{"formula": "a-HfO2 (6.7 OH/nm²)", "case": "full inhibitor layer of 3-hexyne (bound by hexyne + H* → C6H11*), 1.19 nm² supercell, coverage of 2.5 molecules/nm²", "xc": "r2SCAN+rVV10", "remark": "one patch of a glass that a learned potential made; this layer may not form", "HOMO level of the slab relative to vacuum [eV]": -4.74, "E_LUMO of the slab relative to E_vac [eV]": -1.20}
{"formula": "one K atom on free-standing monolayer 1T-PtSe2 with one Pt vacancy", "case": "where it lands from above", "xc": "r2SCAN+rVV10", "remark": "this method missed its lab check", "height above the mid-plane of the sheet [Å]": 3.59}
{"formula": "Ta2C", "sg": "P-3m1, no. 164", "case": "Si_Ta", "xc": "PBEsol on r2SCAN geometries", "remark": "not checked against measurements", "E_sol(Si), μ_Si = E_bulk(Si), μ_Ta = E_bulk(Ta) [eV]": 2.77}
{"formula": "As on the Si site at the (011) twin boundary in MnP-type NiSi", "case": "1 solute atom per 0.66 nm²", "xc": "DFT-r2SCAN", "remark": "not checked against measurements", "solute binding energy at the most stable site relative to a substitutional site in bulk NiSi, negative if bound [eV]": -0.09}
{"formula": "AlMe2Cl adsorbed on amorphous SiO2 with 4.1 F per nm²", "case": "coverage 0.69 per nm², reacted: split into AlCH3Cl (on O) and CH3 (on Si), 1 Al-C bond opened", "xc": "rev-vdW-DF2//r2SCAN+rVV10", "remark": "not checked against measurements; one small patch, and a learned potential made the glass; counts from the monomer, though the vapour can be largely dimers; the surface is metastable, as it has a lower form; other products may be lower", "reactive adsorption energy relative to the gas-phase molecule (negative = exothermic) [eV]": -1.89}
{"formula": "AlN", "case": "Co_Al, charge state 0, 4 unpaired spins, defect concentration 1e20 cm⁻³, isotropic average", "xc": "HSE06 (partly with r2SCAN force constants) + T-matrix and Boltzmann transport", "remark": "the same calculation in r2SCAN missed its lab check; leaves out scattering by the defect's spin or reorientation", "κ_ph at 300 K for a 20 nm phonon-boundary scattering length [W/m·K]": 29.9, "κ_ph at 300 K for a 100 nm phonon-boundary scattering length [W/m·K]": 63.0, "κ_ph at 300 K for a 1000 nm phonon-boundary scattering length [W/m·K]": 107}
{"formula": "substitutional Si impurity at a lattice site 4.6 Å beneath the (110) surface of Ta", "xc": "BEEF-vdW on rescaled rev-vdW-DF2 geometries", "remark": "the same calculation in rev-vdW-DF2 missed its lab check on pure metals", "substitution energy of Si for Ta relative to bulk Si and bulk Ta [eV]": -0.48}
{"formula": "adsorbed Al(CH3)3 on Al-terminated RuAl(100) carrying 16.7 pre-adsorbed F per nm²", "case": "surface cell area 1.07 nm²", "xc": "RPBE//rev-vdW-DF2", "remark": "the same calculation in rev-vdW-DF2 missed its lab check on clean surfaces; the surface itself rearranges; an adsorbed state may be short-lived", "adsorption energy E_ads (negative = bound) [eV]": 0.20}